Calculated properties

| Crystal | Space group | Theory | Result |
|---|---|---|---|
| LiLa4NiO8 | Cmmm | r2SCAN+U | quadrupole coupling size (Ni) 11.5 MHz; highest NQR line (Ni) 5.77 MHz |
| thallium plutonium vanadium oxide (TlPuVO$_{6}$) | #5 | r2SCAN | nearest neighbours (V–O) 1.70 Å; nearest neighbours (Pu–O) 1.76 Å; nearest neighbours (Tl–O) 2.79 Å |
| V-Fe-Ni compound V$_{6}$FeNi | #200 | r2SCAN | nearest neighbours (V–V) 2.30 Å; nearest neighbours (V–Fe) 2.59 Å; nearest neighbours (V–Ni) 2.59 Å |
| Yb-Mg-Bi compound YbMg$_{2}$Bi$_{2}$ | #164 | r2SCAN+rVV10 | colour CIELAB (L*) 69; colour CIELAB (a*) 0.00; colour CIELAB (b*) -10; colour CIELAB (C*) 10 |
| SnGeP$_{2}$O$_{8}$ | #12 | r2SCAN shifted to the HSE06 gap | refractive index at long wavelengths 1.83; electronic permittivity 3.35; refractive index at 589 nm 1.86; birefringence at long wavelengths 0.048; birefringence at 589 nm 0.048; Abbe number 37 |
| Cr3NiP4 | Pm | r2SCAN | formation energy -0.50 eV per atom |
| calcium gold scandium telluride (CaAuScTe$_{3}$) | #11 | r2SCAN+rVV10 | formation energy -1.22 eV per atom |
| lanthanum tin carbide (La$_{5}$Sn$_{2}$C$_{2}$) | #55 | r2SCAN | log moment slope with log volume 1.02; hydrostatic bulk modulus 51.4 GPa |
| GdPd2Al3 | P6/mmm | r2SCAN | computed band gap 0.00 eV |
| NaInTa(PO4)3 | R3c | r2SCAN | field gradient Vzz (P) -3.75 ×10²¹ V/m²; field gradient's asymmetry (P) 0.63 |
| Mo$_{2}$VSe$_{2}$S$_{4}$ | #156 | r2SCAN+rVV10 shifted to the HSE06 gap | computed onset above band gap 0.50 eV; onset of direct absorption at 10 per μm 1.40 eV; direct absorption at 589 nm 13 per μm; efficiency of an ideal solar cell 0.5 μm thick by direct absorption 18.0 % |
| C6H6AgN3O5 | P-1 | r2SCAN+rVV10 | electrons per atom (filled shells, N 2p) 2.9; band centre from the valence band top (filled shells, N 2p) -6.85 eV; electrons per atom (filled shells, H 1s) 0.5; band centre from the valence band top (filled shells, H 1s) -7.14 eV |